DFT results

r2SCAN predicts that a ruthenium-on-iridium substitution (RuIr) in skutterudite IrAs3 (1 in 8) has a substitutional energy of 0.9 eV.
PET-OMat-S (machine-learned potential) predicts that Ni substituting for Pt (site 1 of 5) in VPt14Zn [P4/mmm] (1 in 28) has a substitutional energy of -0.3 eV.
r2SCAN gives a manganese-on-iron substitution (MnFe) in Ni3Fe [#194] (1 in 6) a substitutional energy of -0.4 eV.
MS-PBEl gives a zirconium-on-zinc substitution (ZrZn) in ilmenite-type ZnGeO3 (1 in 8) (remark: doubtful: it includes the strain energy of another functional's geometry) a substitutional energy of -2.4 eV.
HSE06 gives a mercury-on-gallium substitution (HgGa) in LaCu2Ga3 [#191] (1 in 18) a substitutional energy of 0.5 eV.
r2SCAN predicts that a lutetium-on-magnesium substitution (LuMg) in MgB4 [#62] (1 in 8) has a substitutional energy of -0.6 eV.
PET-OMAD-S (machine-learned potential) gives a bismuth-on-silicon substitution (BiSi) in WSi [#129] (1 in 16) a substitutional energy of 4.0 eV.
SevenNet-l3i5 (machine-learned potential) predicts that Sr substituting for Ba in BaCuSi [P213] (1 in 8) has a substitutional energy of 0.0 eV.